Compound & Symmetry & Theory & Average distance between Au and its 8 nearest neighbours [Å] \\
\hline
sodium gold fluoride NaAuF$_2$ & P2$_1$/m, #11 & DFT-PBEsol & 2.682 \\
Ag$_2$AuCu$_3$In$_3$Y$_3$ & Imm2, #44 & DFT-r2SCAN & 2.933 \\